Calculated properties

r2SCAN meta-GGA gives the (100) face of Ca$_{3}$Ti$_{2}$O$_{7}$ (Cmcm, no. 63) a surface energy of 1.0 J/m².
r²SCAN with independent particles and G0W0's gap, at 589 nm predicts that In$_{2}$AlN$_{3}$ (Cmc2$_{1}$, no. 36) (gap: G0W0, wavelength: 589, thickness: 500) has a refractive index at 589 nm, if that lies below the direct gap of 2.51 and a birefringence at 589 nm, if that lies below the direct gap of 0.002.